Calculated properties

| formula | space group | system | method | remark | result |
|---|---|---|---|---|---|
| RbKPdBr4 | Pmmm | - | WC | - | calculated E_g^dir 1.217 eV |
| tetragonal AlAgMg2Te4 | I-42m, tetragonal | - | PET-OMAD-S (machine-learned potential) | without LO-TO splitting | highest phonon wavenumber at q = 0 (without LO–TO splitting) 302 1/cm |
| orthorhombic In2Ba | Imma, orthorhombic | -1.5% (001) biaxial strain | MACE-MPA-0 (machine-learned potential) | - | elastic strain energy 1.969 meV atom⁻¹; average in-plane stress (tensile positive) -0.639 GPa |
| orthorhombic rubidium hydrogen sulfide | Cmcm, orthorhombic | 4.5 GPa | PBEsol | - | cell volume per atom 19.5 Å^3/atom |
| triclinic Al2MgSeSTe2 | P1, triclinic | - | r2SCAN | - | D_calc 3.726 g/cm3; mean nearest-neighbor separation 2.423 Å; unit cell dimension a 5.893 Å; b-axis lattice constant 6.116 Å; c 6.881 Å; mean Al-site bond distance (CN = 4) 2.480 Å |
| tetragonal CuNa3Cl4 | I-42m, tetragonal | - | PBEsol | - | cell volume per atom 26.1 Å^3/atom |
| Ta2MoN3 | R32 | +2% uniaxial strain along [0001] | PBEsol | - | cell volume per atom 10.5 Å^3/atom |
| SrPb3Ga4O10 | P1 | - | SevenNet-0 (machine-learned potential) | without LO-TO splitting | highest phonon wavenumber at q = 0 (without LO–TO splitting) 709 1/cm |
| tetragonal MoCs2OI5 | I4mm, tetragonal | - | HSE06 | not the ground state | highest spin magnetic moment among all atomic sites 0.473 μ_B |
| tetragonal CuRhMo2 | P4/mmm, tetragonal | - | PET-OMAD-S (machine-learned potential) | - | cell volume per atom 13.8 Å^3/atom |
| B2 RuHf | Pm-3m | - | r2SCAN | - | calculated band-gap energy 0.00 eV |
| orthorhombic AlVTa | Imma, orthorhombic | - | r2SCAN | - | electronic density of states near the Fermi level (within about 0.4 eV) 0.766 states/eV per atom; highest Gamma-point phonon wavenumber of the calculated cell 535.3 1/cm |
| rhombohedral GeMoTe3 | R-3, rhombohedral | - | HSE06 | - | highest spin magnetic moment among all atomic sites 2.607 μ_B |
| monoclinic AlPd5 | C2/m, monoclinic | - | r2SCAN | - | E_f -0.45 eV per atom |
| scheelite-type strontium molybdate | I41/a, tetragonal | - | mTASK | - | calculated band-gap energy 4.91 eV |
| tetragonal SnIn2AgSr | I4mm, tetragonal | - | PBEsol | - | cell volume per atom 26.3 Å^3/atom |
| orthorhombic ordered Ta0.5Nb0.5W3 | Cmmm, orthorhombic | - | PBEsol+DMFT | - | long-time d-shell moment in the paramagnet (maximum over sites) 0.042 μ_B; largest equal-time local magnetic moment of any d shell 1.693 μ_B; mass enhancement factor 1.007 |
| monoclinic N2SeS2O2 | C2/c, monoclinic | 2 GPa | rVV10 | - | lowest q = 0 optical phonon frequency ν_opt (minus sign if imaginary) 48.70 1/cm |
| tetragonal In2GeS | I-42d, tetragonal | - | BEEF-vdW | - | E_f -0.25 eV per atom |
| tetragonal Ag2Cs3Cl2Br3 | I4/mmm, tetragonal | ε = +2% along [110], all other strain components zero | r2SCAN | - | lowest q = 0 optical phonon frequency ν_opt (minus sign if imaginary) 16.11 1/cm; mean high-frequency relative permittivity 2.853; direction-averaged n(0) 1.689 |
| trigonal LaRbSe2 | P-3m1, trigonal | - | r2SCAN | - | calculated band-gap energy 2.74 eV |
| monoclinic CdBr3 | C2, monoclinic | - | PET-MAD-S 1.6 (machine-learned potential) | doubtful: it relaxed to a cell whose proportions differ from the given one's by over 8% | E_f -0.87 eV per atom |
| tetragonal ZrAsP | P4/nmm, tetragonal | - | PBEsol | - | lowest q = 0 optical phonon frequency ν_opt (minus sign if imaginary) 62.94 1/cm; phonon contribution to the basal-plane electrical resistivity at 300 K 31.25 μΩ·cm; c-axis ρ_e-ph at 300 K 148.3 μΩ·cm; EPC constant λ 0.765; electronic mean free path ℓ at 300 K 3.678 nm |
| orthorhombic HfSc2Se4 | Cmmm, orthorhombic | - | PBEsol | - | lowest q = 0 optical phonon frequency ν_opt (minus sign if imaginary) 71.04 1/cm |
| In3Ga2AlAs6 | C222 | - | r2SCAN+D3(BJ)-ATM | - | hole eff. mass (directional harmonic avg.) 0.110 m_0 |
| trigonal Mg2SrPAs | P3m1, trigonal | - | rSCAN | - | calculated band-gap energy 1.71 eV |
| RbNa2CuSe2 | I4mm | - | PBEsol | - | lowest q = 0 optical phonon frequency ν_opt (minus sign if imaginary) 23.82 1/cm; mean high-frequency relative permittivity 3.998; onset of the high-absorption region (α ≥ 10/μm) 3.002 eV; reflectivity at 589 nm 16.82 %; refractive index at 589 nm 2.390; extinction coefficient k at 589 nm 0.045 |
| wurtzite beryllium selenide | P63mc, hexagonal | +4.5% [1-100]/[11-20] shear strain | PET-OMat-S (machine-learned potential) | - | elastic strain energy 5.959 meV atom⁻¹; shear stress σ_s 2.427 GPa |
| Mo2SnS2Se4 | P3m1 | - | LDA | - | cell volume per atom 20.7 Å^3/atom |
| cubic BaNaSb | F-43m, cubic | - | PET-OMat-S (machine-learned potential) | - | E_f -0.79 eV per atom |
| tetragonal magnesium sulphate | I-4, tetragonal | +1% uniaxial deformation along [001] | HSE06 | - | mean transverse strain ε_trans -0.103 % |
| KAlSnO4 | I-4 | - | SevenNet-0+D3(BJ) (machine-learned potential) | - | bulk modulus 37 GPa |